Simulation summary

According to r2SCAN molecular dynamics, one impact of a neutral 25 eV He atom on clean W(100) (at normal incidence, lateral offsets 1.45 Å from W at the top and 1.35 Å from W 1.5 Å down from the top, surface at 0 K) (remark: the total energy wasn't well conserved; one trajectory, not a mean) has a peak recoil kinetic energy of any single W atom in the slab of 3.50 eV.